compound & space group & system & theory & remark & result \\
\hline
gaseous CH2=CHCN⁺ & - & doublet, cation of: acrylonitrile & ωB97X-D3(BJ) & - & Hirshfeld charge on the CH2 group 0.49 e; Hirshfeld charge on the CH group 0.29 e; Hirshfeld charge on the C atom that bears no H 0.19 e; Hirshfeld charge on the N atom 0.04 e; Hirshfeld spin population on the CH2 group 0.40; Hirshfeld spin population on the CH group 0.22 \\
amorphous porous organosilicate (SiCOH) with a 2:3 molar ratio of methyl groups to silicon (Si$_{27}$C$_{18}$O$_{45}$H$_{54}$ structural model) & - & reaction Si-O + HBr → Si-Br + H-O of one molecule with one Si-O bond, for one representative 1.62 Å Si–O bond, attacked Si coordinated by 4 O, leaving O by 2 Si, Si–O–Si angle 141° & r2SCAN on r2SCAN+rVV10 geometries & the same calculation in r2SCAN+rVV10 missed its lab check on reaction energies; the glass is a bond-switching model & reaction energy (from the free gas and the empty glass, negative if favourable) 0.33 eV \\
H⁻ production by DEA to gas-phase HOCH$_{2}$CH$_{2}$OH with HOCH$_{2}$CH$_{2}$O as the neutral fragment & - & parent molecule: ethylene glycol & r2SCAN-D4//ωB97X-D3(BJ) & not checked against measurements & thermochemical threshold energy at 0 K 3.49 eV \\
a-Sc$_{2}$O$_{3}$ & - & one H2O molecule, static geometry at the minimum-energy site of one simulation cell, centre 2.3 Å from the closest atom of the guest-free glass, closest contact H···O = 1.46 Å & r2SCAN+rVV10 & a learned potential made the glass; for the intact gas, which may also react with the glass & harmonic wavenumber of the guest with the glass held still (7th highest mode) 450 cm-1; harmonic wavenumber of the guest with the glass held still (8th highest mode) 300 cm-1; harmonic wavenumber of the guest with the glass held still (9th highest mode) 220 cm-1 \\
Nb adatom on free-standing 1H-WS$_{2}$ monolayer with a WS_3 vacancy cut from the upper face, one W removed with three of its S neighbours & - & - & RPBE on r2SCAN+rVV10 geometries & not checked against measurements; leaving the opening costs more; this method shows no barrier at that structure & barrier to pass through the sheet from where it lands (from above) -0.01 eV \\
freestanding ZrO$_{2}$ membrane with (101) faces and 3 cation layers, derived from the centrosymmetric Pbcn polymorph & - & indices in the a, b, c = 5.0, 5.6, 5.2 Å setting, adsorbate-free & r2SCAN+rVV10 & not checked against measurements; the Pbcn crystal isn't quite a minimum; the film left that phase as it relaxed, and what it became depends on the search & mean bond length of O bound to 2 cations (at the face with the higher vacuum level) 1.99 Å; mean Bader charge of O bound to 2 cations (at the face with the higher vacuum level) -1.27 e \\
nickel disilicide & Fm-3m, No. 225 & freestanding 4.97 nm (111) film, atomic layers: 48, termination: Si on Ni (both faces), unrelaxed first interlayer spacing: 0.78 Å, temperature: 300 K, current direction: [1-21] & r²SCAN & not checked against measurements & ballistic conductance per width 30.6 G₀/nm; ballistic conductance per cross-sectional area 0.477 ×10¹⁵ S/m²; ratio to the bulk's ballistic conductance per area 0.834; ratio to the bulk's conductivity (at the same constant relaxation time) 0.706 \\
electron-induced dipolar dissociation of gaseous NbOBr$_{3}$ into Br⁻ and NbOBr$_{2}$⁺ & - & - & r2SCAN-D4//ωB97X-D3(BJ) & not checked against measurements & thermochemical threshold energy at 0 K 8.98 eV \\
amorphous In-Ga-Zn oxide (In:Ga:Zn = 4:2:3) & - & In atom (neighbours O at 2.10, 2.11, 2.16, 2.38 and 2.40 Å; H at 1.88 Å; nearest metal Zn at 2.82 Å; 1.88 Å from the defect) at interstitial H (charge -1; as H on metal; nearest metals In at 1.9 Å, Ga at 2.0 Å, Ga at 2.1 Å, Ga at 2.8 Å and Zn at 3.4 Å) & r2SCAN ΔSCF & not checked against measurements; a learned potential made the glass; usually not the lowest form at this charge; without the cell's charged background, about 0.2 eV higher per unit of positive charge & core-level In 3d binding-energy shift (relative to its element's mean in the defect-free film) -0.09 eV \\
Sb in place of one Zr atom 4.3 Å below the Si-terminated ZrSi2(021) surface & - & axes c < a < b & r2SCAN+rVV10 on rescaled rev-vdW-DF2 geometries & the same calculation in rev-vdW-DF2 missed its lab check on pure metals; reference state: metastable, as a structure with a displaced host atom lies lower & segregation energy (from the like site 4.6 Å deep, negative if this site is favored) 0.24 eV \\
LuNiGa & Pnma, No. 62 & r2SCAN-relaxed structure, b < a < c & PBEsol + Boltzmann transport with a constant relaxation time & the same calculation in r2SCAN missed its lab check on Hall coefficients for a constant mean free path; so anisotropic that a polycrystal's value can lie far from the mean & ordinary weak-field Hall coefficient at 295 K (negative if electron-like) (field along a) -0.732 ×10⁻¹⁰ m³/C; ordinary weak-field Hall coefficient at 295 K (negative if electron-like) (field along b) -3.14 ×10⁻¹⁰ m³/C; ordinary weak-field Hall coefficient at 295 K (negative if electron-like) (field along c) -0.421 ×10⁻¹⁰ m³/C; ordinary weak-field Hall coefficient at 295 K (negative if electron-like) (averaged over directions) -1.43 ×10⁻¹⁰ m³/C \\
CoCp2 adsorbed on bare α-quartz SiO2(0001), closed by siloxane bridges & - & coverage 0.70 per nm², intact & RPBE-D3//r2SCAN+rVV10 & not checked against measurements & adsorption energy (negative if bound) -0.46 eV \\
clean GaAs (110) & - & reaction Al (adatom) + Ga (top layer) → Al (top layer) + Ga (adatom) (incorporation of an adatom), lateral cell area of 1.35 nm² & r2SCAN+rVV10 & not checked against measurements; includes a rearrangement of the surface & incorporation energy (negative if favourable) -0.57 eV \\
an isolated pair of neutral Zr and Hg atoms & - & lowest electronic state found, relative to the separate atoms & scalar-relativistic MP2 & not checked against measurements & interaction energy (0.35 Å apart) 10769.9 eV; interaction energy (1 Å apart) 269.1 eV; interaction energy (1.1 Å apart) 172.0 eV; interaction energy (1.2 Å apart) 112.2 eV; interaction energy (1.3 Å apart) 74.40 eV; interaction energy (1.4 Å apart) 49.96 eV \\
disordered RuO2 layer on Ru(0001), with 3.8 OH per nm² (a model of ruthenium's native oxide) & - & reaction MoCl5 → MoCl4* + Cl* at a full inhibitor layer of acetic acid (bound by AcOH + OH* → C2H3O2* + H2O; 3.8 per nm²), 1.57 nm² cell & r2SCAN+rVV10 & not checked against measurements; one patch of a glass that a learned potential made; other bonds change too & transition-state energy (relative to the separated reactants) -1.59 eV; shift of the transition-state energy by the inhibitor (inhibited less uninhibited surface, each at its best site) 0.66 eV \\
InGaZnO$_{4}$ (amorphous, low density, 4.75 g/cm³) & - & O atom (bonded to 2 In, 1 Ga and 1 Zn; 2.74 Å from the defect) at an O vacancy holding one H (charge +1; as H on metal; the missing O was bonded to 1 In and 3 Zn; nearest metals Zn at 1.9 Å, In at 1.9 Å, Zn at 2.0 Å, Zn at 3.1 Å and Zn at 3.2 Å) & LAK on r2SCAN geometries & such values missed their lab check; a learned potential made the glass & quadrupole coupling C_Q of ¹⁷O 3.21 MHz \\
gaseous Ir(N2) & - & name: (dinitrogen)iridium & ωB97X-D3(BJ) & - & harmonic wavenumber (mode 1 of 4 in ascending order) 367 cm-1; harmonic wavenumber (mode 2 of 4 in ascending order) 368 cm-1; harmonic wavenumber (mode 3 of 4 in ascending order) 522 cm-1; harmonic wavenumber (mode 4 of 4 in ascending order) 2347 cm-1 \\
silicon & - & complex of Ga on a lattice site and In on a lattice site (Ga$_\text{Si}$–In$_\text{Si}$), ground-state structure at each charge state q & HSE06 & - & lowest principal value of the elastic dipole (positive if it expands the crystal) (charge -1, Fermi level at the valence band top) 4.0 eV; middle principal value of the elastic dipole (positive if it expands the crystal) (charge -1, Fermi level at the valence band top) 11.8 eV; highest principal value of the elastic dipole (positive if it expands the crystal) (charge -1, Fermi level at the valence band top) 11.8 eV \\
gas-phase dissociative ionization e⁻ + AsH2(OtBu) → AsH(OtBu)⁺ + H + 2 e⁻ & - & - & PBE0-D3(BJ)//ωB97X-D3(BJ) & not checked against measurements & thermochemical threshold energy at 0 K 10.36 eV \\
InAl$_{7}$N$_{8}$ & Cm, No. 8 & Ni substitutional on In (Ni$_\text{In}$), ordered phase of the alloy & DD-RSH-CAM & this method missed its lab check & highest stable charge 1 e; lowest stable charge -1 e \\
Al(CH$_{2}$CHCH$_{2}$)I(ads) → AlI(ads) + CH$_{2}$CHCH$_{2}$(ads) on mixed-terminated (Al/Rh) RhAl(110) & - & - & optB88-vdW//rev-vdW-DF2 & the same calculation in rev-vdW-DF2 missed its lab check & activation barrier from the adsorbed reactant 0.32 eV \\
gaseous Fe(CO)3 & - & name: tricarbonyliron & B2GP-PLYP-D3(BJ)//ωB97X-D3(BJ) & not checked against measurements; spin-contaminated & vertical ionization energy 7.74 eV \\
the first transition state in the aqueous cleavage of the Si-N bond of Si(NH2)2F-NHSiH3 (a cluster model of silicon nitride) by water (helped by H2PO4⁻) & - & 3 further explicit waters, etchant at 1 mol/L, associative path; at this point: Si-O forms & B3LYP-D4/C-PCM & - & Si-N distance (bond to the leaving group) 1.709 Å; magnitude of the imaginary frequency 36 cm-1; Si-O distance (forming bond) 2.670 Å; angle between the forming bond and the bond to the leaving group 83 degrees \\
elementary step CH$_{3}$CHCH* + * → CH$_{3}$CHC* + H* on Al$_{3}$Ti(110) with Al termination & - & - & harmonic transition-state theory on rev-vdW-DF2 & this method missed its lab check on barriers & log10 of the forward rate constant in s⁻¹ (200 °C) 10.2; log10 of the forward rate constant in s⁻¹ (300 °C) 10.7; log10 of the forward rate constant in s⁻¹ (400 °C) 11.1; log10 of the backward rate constant in s⁻¹ (300 °C, per site at unit coverages) 10.7 \\